| formula | symmetry | case | functional | Eg of the adopted band structure in HSE06 with spin-orbit interaction [eV] |
|---|---|---|---|---|
| diamond cubic Si | - | temperature: 600, bands: hse06, carriers: holes, doping: 19 | r2SCAN's bands fitted to HSE06's (with spin-orbit coupling) | 1.12 |
| YBi3Te6 | R3m | - | r2SCAN's bands fitted to HSE06's (with spin-orbit coupling) | 0.06 |
| BeAl2S4 | No. 121 | - | r2SCAN's bands fitted to HSE06's (with spin-orbit coupling) | 3.98 |
| SrCu2GeSe4 | No. 40 | - | r2SCAN's bands fitted to HSE06's (with spin-orbit coupling) | 1.70 |
| Mg2CdSe3 | No. 9 | - | r2SCAN's bands fitted to HSE06's (with spin-orbit coupling) | 2.71 |
| chalcopyrite MgSiP2 | - | - | r2SCAN's bands fitted to HSE06's (with spin-orbit coupling) | 2.00 |
| RbZn(SO4)Cl | No. 14 | - | r2SCAN's bands fitted to HSE06's (with spin-orbit coupling) | 6.54 |
| Bi3InSe6 | No. 160 | - | r2SCAN's bands fitted to HSE06's (with spin-orbit coupling) | 0.30 |
| Cu3VSe4 | P-43m | - | r2SCAN's bands fitted to HSE06's (with spin-orbit coupling) | 1.68 |
| SbAs3Se6 | No. 11 | - | r2SCAN's bands fitted to HSE06's (with spin-orbit coupling) | 0.91 |
| MgTeO4 | No. 14 | temperature: 900, bands: hse06, carriers: holes, doping: 19 | r2SCAN's bands fitted to HSE06's (with spin-orbit coupling) | 3.35 |
| cadmoselite (CdSe) | - | - | r2SCAN's bands fitted to HSE06's (with spin-orbit coupling) | 1.41 |
| hexagonal YGaO3 | P63cm | - | r2SCAN's bands fitted to HSE06's (with spin-orbit coupling) | 4.75 |
| Rb2Mg2S3 | No. 12 | - | r2SCAN's bands fitted to HSE06's (with spin-orbit coupling) | 3.33 |
| BaIn2Sb4 | Pnma | - | r2SCAN's bands fitted to HSE06's (with spin-orbit coupling) | 0.49 |
| AgMg2InTe4 | I-42m | - | r2SCAN's bands fitted to HSE06's (with spin-orbit coupling) | 1.81 |
| BeZnSi2P4 | No. 82 | temperature: 600, bands: hse06, carriers: holes, doping: 19 | r2SCAN's bands fitted to HSE06's (with spin-orbit coupling) | 1.95 |
| La(CN2)Br | No. 11 | - | r2SCAN's bands fitted to HSE06's (with spin-orbit coupling) | 4.51 |
| orthorhombic BeSiN2 | No. 33 | - | r2SCAN's bands fitted to HSE06's (with spin-orbit coupling) | 6.51 |
| K2ZrTe3 | No. 14 | - | r2SCAN's bands fitted to HSE06's (with spin-orbit coupling) | 0.63 |
| Ag2GeS3 | No. 36 | - | r2SCAN's bands fitted to HSE06's (with spin-orbit coupling) | 1.62 |
| CuGaSeS | No. 9 | temperature: 300, bands: hse06, carriers: electrons, doping: 19 | r2SCAN's bands fitted to HSE06's (with spin-orbit coupling) | 1.73 |
| chalcopyrite CuGaTe2 | I-42d | temperature: 300, bands: hse06, carriers: electrons, doping: 19 | r2SCAN's bands fitted to HSE06's (with spin-orbit coupling) | 1.18 |
| AgZn2GaS4 | No. 82 | temperature: 600, bands: hse06, carriers: holes, doping: 19 | r2SCAN's bands fitted to HSE06's (with spin-orbit coupling) | 2.48 |